First-principles data

crystal; symmetry; case; theory; remark; result
Be2 F5 Tl1; P4_132; -; an optimally tuned hybrid with spin-orbit coupling; -; computed bandgap 9.62 eV
F6 Na1 Sc1 Tl2; P4/mmm; -; r²SCAN; -; V/N 15.7 A^3/atom
C7 Os2 W8; R-3m; wavelength: 633, thickness: 10; r²SCAN; -; "minimum plasma frequency over polarization directions 1.25 eV; power reflection coefficient at 633 nm 45 %; negative of the ratio of the real to the imaginary part of the permittivity at 633 nm 0.00; CIE L* 75; CIELAB red–green component -2; color coordinate b* -3"
NiMoO4(OH); P-1; -; r2SCAN+U; the magnetic order is undecided; "maximum magnetic moment on an individual atom 1.68 μB; J_s 0.12 T; energy of the lowest non-ferromagnetic order relative to the ferromagnetic state 0.0 meV per magnetic atom"
H3 Pd2 Rb3; I4/mmm; -; HSE; -; computed bandgap 1.57 eV
calcium metaborate; Ama2; -; HSE; -; computed lowest direct bandgap 8.72 eV
rubidium tantalate; Pm-3m; -; r²SCAN; -; bulk modulus B 205 GPa
TlAgSnTe4; I-4; -; HSE; -; computed lowest direct bandgap 0.62 eV
delta-Sb2Te; -; -; r2SCAN+D4; -; V/N 32.0 A^3/atom
NaLuF4; P4/mmm; -; r²SCAN; -; V/N 12.6 A^3/atom
B2 Be2 Ca1 O6; P1; -; a learned potential, on a structure that the potential relaxed and DFT didn't; -; "E_f (MLIP energy and geometry, not DFT-relaxed) -3.003 eV per atom; energy relative to competing phases from a machine-learning potential, on a geometry optimized with the potential but not with DFT 95 meV per atom"
cubic perovskite rubidium magnesium fluoride; Pm-3m; -; HSE; -; computed lowest direct bandgap 9.78 eV
vacancy-ordered double perovskite cesium hexabromoplatinate; -; gap: HSE06, wavelength: 589, thickness: 500; r2SCAN+rVV10; -; computed Kane energy E_P of the lowest direct interband transition 0.00 eV
Br4 Cu1 U1; C2/m; -; r2SCAN+rVV10; -; ΔE_f -1.21 eV per atom
N9 Ta5 Th2; P4/mmm; -; r²SCAN; -; magnetic moment per atom 0.00 μB per atom
Ca7N; P-3m1; -; r2SCAN+rVV10; -; "crystal density 1.77 g/cm3; cohesive energy per atom 2.85 eV per atom; DOS at the Fermi level 0.74 per eV per atom"